Calculated properties

Q: What does PET-OMat-S (machine-learned potential) give for a neutral Mo vacancy defect in Rb2MoBr5I (I4mm, #107) (supercell size: 36 atoms, reference: pure elements)?
A: The defect formation energy is 2.6 eV.

Q: What does GGA-PBEsol give for Ge substituting for Sn in PdAgSn4 (P4/mmm, #123) (1-in-16 replacement)?
A: The density of states within about 0.4 eV of the Fermi energy is 0.461 states/eV per atom.

Task: estimate the SG4 result for the RaGaAs(11-20) surface (P3m1, #156) (d_slab = 8.7 Å).
Answer: IP 3.0 eV

Task: estimate the HSE result for the TiSi3C4(010) surface (Cm, #8) (d_slab = 7.8 Å).
Answer: electron affinity 3.4 eV

Q: What does DD-r2SCANH give for a neutral O vacancy defect in K3ReC4N4O2 (P-1, #2) (supercell of 28 atoms) (remark: doubtful: the result may have an error that comes from the set-up or the analysis)?
A: The maximum site-projected spin moment is 0.548 μB.

Task: estimate the HSE result for a sheet of ZrSnS4.
Answer: electron affinity 5.1 eV

Q: What does HSE06+D3(BJ) give for a neutral O vacancy defect (site 6 of 8) in ordered Cd0.5Zn0.5Sn3O4 (Pm, #6) (supercell size: 32 atoms, reference: pure elements) (remark: doubtful: it includes the strain energy of another functional's geometry)?
A: The defect formation energy is 2.9 eV.

Task: estimate the HSE result for the Ag5Al3(100) surface (C2/m, #12) (d_slab = 9.2 Å) (remark: doubtful: it includes the strain energy of another functional's geometry).
Answer: surface energy σ 0.8 J/m²

Task: estimate the AM05 result for Cd3AlGa2Bi3Te3 (Cm) (remark: doubtful: it includes the strain energy of another functional's geometry).
Answer: E_mix (ref. CdAlBiTe and CdGaBiTe, both R3m) 1.113 meV/atom

Task: estimate the r²SCAN result for a neutral Hf vacancy defect in HfZrC (P3m1, #156) (supercell of 27 atoms).
Answer: density of states within about 0.4 eV of the Fermi energy 0.684 states/eV per atom

Q: What does GGA-PBEsol give for a neutral Ir vacancy (site 2 of 2) in Mg3Ir2ZnSi2 (P3m1) (32-atom cell) (remark: doubtful)?
A: The density of states within about 0.4 eV of the Fermi energy is 0.192 states/eV per atom.

Task: estimate the GGA-PBEsol result for neutral antisite Sc on the Ti sublattice (site 1 of 2) in ScTi3 (Pmmn, #59) (supercell of 32 atoms).
Answer: density of states within about 0.4 eV of the Fermi energy 1.259 states/eV per atom

Q: What does LDA give for a sheet of CuAsF5 (C2/c, #15) (1 ML) (remark: not the ground state; doubtful: the k-points may have missed a band edge, or a crossing of bands)?
A: The electron affinity is 7.7 eV.

Q: What does N12-SX give for the Ag2TeI4(100) surface (I4/m, #87) (d_slab = 8.0 Å)?
A: The IP is 6.4 eV.

Q: What does optB88-vdW give for the (110) surface of MgIr2In (Fm-3m) (8.9 Å film) (remark: doubtful: it includes the strain energy of another functional's geometry)?
A: The surface energy σ is 1.9 J/m².

Q: What does optB88-vdW give for Pd2CuIn (I4/mmm, #139) (remark: doubtful: it includes the strain energy of another functional's geometry)?
A: The ΔE_f is -0.4 eV per atom.